Simulation summary

- monoclinic ZnBa2O3 (C2/c, #15), P at the O position (P_O) (site 3 of 4), on 1 of 12 sublattice sites: DFT-r2SCAN net magnetic moment of the simulation cell (spin only) 1.001 μ_B, maximum site-projected spin moment 0.343 μ_B
- tetragonal calcium squarate (CaC4O4) (I41/amd, #141), neutral C vacancy defect (Vac_C) (2-fold site), 36 atoms per supercell: vdW-DF net magnetic moment of the simulation cell (spin only) 2 μ_B, maximum site-projected spin moment 1.184 μ_B
- triclinic IrLi3O4 (P-1, #2), neutral antisite Ir on the Li sublattice (Ir_Li) (site 2 of 2), 32 atoms per supercell: DFT-PBEsol (remark: doubtful) net magnetic moment of the simulation cell (spin only) 0.293 μ_B, maximum site-projected spin moment 0.661 μ_B
- zinc-blende GaN (F-43m), Mn substituting for Ga, 1 in 16: PBEsol+SOC net magnetic moment of the simulation cell (spin only) 3.999 μ_B, maximum site-projected spin moment 3.479 μ_B, largest orbital moment magnitude on any atom 0.078 μ_B
- chalcopyrite zinc germanium phosphide (I-42d, #122), Si at the P position (Si_P), on 1 of 16 sublattice sites: DFT-r2SCAN (remark: doubtful) net magnetic moment of the simulation cell (spin only) 0.220 μ_B, maximum site-projected spin moment 0.055 μ_B
- tetragonal CrK3O8 (I-42m, #121), neutral interstitial Li atom (Li_i), 24 atoms per supercell: OFR2 net magnetic moment of the simulation cell (spin only) 3 μ_B, maximum site-projected spin moment 1.932 μ_B
- orthorhombic YK3B2O6 (Pnnm, #58), Cl at the O position (Cl_O) (site 2 of 2), on 1 of 24 sublattice sites: DFT-r2SCAN (remark: doubtful) net magnetic moment of the simulation cell (spin only) 0.250 μ_B, maximum site-projected spin moment 0.007 μ_B
- monoclinic ZnSn3Mg2O6 (Pm, #6), neutral Mg vacancy defect (Vac_Mg) (site 1 of 2), 24 atoms per supercell: rev-vdW-DF2 (remark: doubtful) net magnetic moment of the simulation cell (spin only) 0.356 μ_B, maximum site-projected spin moment 0.024 μ_B
- monoclinic VMgO2 (C2/m, #12), neutral interstitial Li atom (Li_i), 32 atoms per supercell: DFT-r2SCAN (remark: doubtful) net magnetic moment of the simulation cell (spin only) 0.369 μ_B, maximum site-projected spin moment 2.221 μ_B
- Ca5CoO6 (C2/m), N substituting for O (site 2 of 2), 1 in 18: DFT-PBEsol net magnetic moment of the simulation cell (spin only) 10 μ_B, maximum site-projected spin moment 2.554 μ_B
- Mg2SnSiN4 (P2221), neutral Si vacancy, 32-atom cell: DFT-r2SCAN (remark: doubtful: two programs disagree under PBEsol) net magnetic moment of the simulation cell (spin only) 4 μ_B
- rhombohedral Al3CrZn2O8 (R-3m, #166), neutral O interstitial (O_i), 28 atoms per supercell: TASK net magnetic moment of the simulation cell (spin only) 6 μ_B, maximum site-projected spin moment 2.863 μ_B
- tetragonal Ba2NaO6I (I4/mmm, #139), F at the O position (F_O), on 1 of 18 sublattice sites: MS0 net magnetic moment of the simulation cell (spin only) 1.001 μ_B, maximum site-projected spin moment 0.172 μ_B
- Zn2Sn2NAs3 (C2), Si substituting for As (site 1 of 2), 1 in 12: DFT (LDA) (remark: doubtful: the moment doesn't fit the electron count, so bands are partly filled on this k-mesh) net magnetic moment of the simulation cell (spin only) 0.874 μ_B, maximum site-projected spin moment 0.340 μ_B
- CuC4N2H4Cl2, Hg at the Cu position (Hg_Cu) in a sheet, on 1 of 4 sublattice sites: SCAN+rVV10 net magnetic moment of the simulation cell (spin only) 3 μ_B, maximum site-projected spin moment 0.624 μ_B
- monoclinic GaCrInF6 (C2, #5), neutral Ga interstitial (Ga_i), 27 atoms per supercell: LDA+U net magnetic moment of the simulation cell (spin only) 11 μ_B, maximum site-projected spin moment 3.750 μ_B
- rhombohedral gallium(II) sulfide (GaS) (R-3m, #166), Co at the S position (Co_S), on 1 of 14 sublattice sites: DFT (LDA) net magnetic moment of the simulation cell (spin only) 1 μ_B, maximum site-projected spin moment 1.093 μ_B
- cubic CdMgRb2F6 (Fm-3m, #225), neutral F vacancy defect (Vac_F), 30 atoms per supercell: r2SCAN+D4 net magnetic moment of the simulation cell (spin only) 1 μ_B, maximum site-projected spin moment 0.174 μ_B
- MoPt7N16 (P1), close pair: r2SCAN+D3(BJ) net magnetic moment of the simulation cell (spin only) 2.001 μ_B, maximum site-projected spin moment 0.653 μ_B
- tetragonal TiSn2O4 (P42/mbc, #135), P at the Sn position (P_Sn), on 1 of 8 sublattice sites: r2SCAN+rVV10 (remark: doubtful: the cells may be in different spin or electronic states, so their differences needn't come from the stated change) net magnetic moment of the simulation cell (spin only) 0.333 μ_B, maximum site-projected spin moment 0.159 μ_B
- CaAgSeCl (R-3m), Pb substituting for Ag, 1 in 8: GAM net magnetic moment of the simulation cell (spin only) 0.927 μ_B, maximum site-projected spin moment 0.086 μ_B
- tetragonal GeSiO4 (P-421m, #113), neutral Si vacancy defect (Vac_Si), 24 atoms per supercell: PBEsol+D3 (remark: doubtful: the moment doesn't fit the electron count, so bands are partly filled on this k-mesh) net magnetic moment of the simulation cell (spin only) 3.645 μ_B, maximum site-projected spin moment 0.379 μ_B
- rhombohedral AlGa7P4As4 (R3m, #160), neutral As vacancy defect (Vac_As) (site 3 of 4), 48 atoms per supercell: DFT-PBEsol (remark: doubtful: the moment doesn't fit the electron count, so bands are partly filled on this k-mesh) net magnetic moment of the simulation cell (spin only) 0.500 μ_B, maximum site-projected spin moment 0.049 μ_B
- wolframite-type indium vanadate (P2/c, #13), Ru at the In position (Ru_In), on 1 of 8 sublattice sites: vdW-DF-cx net magnetic moment of the simulation cell (spin only) 1 μ_B, maximum site-projected spin moment 0.700 μ_B
- rhombohedral PtBi2NiO6 (R3, #146), neutral O vacancy defect (Vac_O) (3-fold site), 30 atoms per supercell: DFT-r2SCAN net magnetic moment of the simulation cell (spin only) 6 μ_B, maximum site-projected spin moment 1.629 μ_B
- monoclinic Sr2SiS4 (P21/m, #11), Bi at the S position (Bi_S) (site 2 of 3), on 1 of 16 sublattice sites: DFT-r2SCAN net magnetic moment of the simulation cell (spin only) 1 μ_B, maximum site-projected spin moment 0.277 μ_B
- tetragonal Bi2MnSe4 (I41/amd, #141), neutral antisite Se on the Bi sublattice (Se_Bi), 28 atoms per supercell: DFT-PBEsol (remark: doubtful) net magnetic moment of the simulation cell (spin only) 0.129 μ_B, maximum site-projected spin moment 4.076 μ_B
- orthorhombic Si2CN4 (Aea2, #41), Mn at the Si position (Mn_Si), dopant: Mn, 25%: SCAN net magnetic moment of the simulation cell (spin only) 3 μ_B, maximum site-projected spin moment 2.707 μ_B
- 1T-platinum disulfide, Fe at the Pt position (Fe_Pt), on 1 of 9 sublattice sites: r2SCAN+rVV10 (remark: doubtful: the moment doesn't fit the electron count, so bands are partly filled on this k-mesh) net magnetic moment of the simulation cell (spin only) 1.482 μ_B, maximum site-projected spin moment 1.398 μ_B
- rhombohedral Cr2PbK2O8 (R-3m, #166), neutral O vacancy defect (Vac_O) (site 1 of 2), 26 atoms per supercell: DFT-HSE06 net magnetic moment of the simulation cell (spin only) 2 μ_B, maximum site-projected spin moment 2.172 μ_B
- RbCu2VS4 (Ama2), Cl substituting for S (next to 2 Cu and 1 V), 1 in 16: r2SCAN+D3(BJ) net magnetic moment of the simulation cell (spin only) 1 μ_B, maximum site-projected spin moment 0.932 μ_B
- β-KP2BiSe6, Ge at the Bi position (Ge_Bi), on 1 of 4 sublattice sites: r2SCAN+rVV10 net magnetic moment of the simulation cell (spin only) 1 μ_B, maximum site-projected spin moment 0.181 μ_B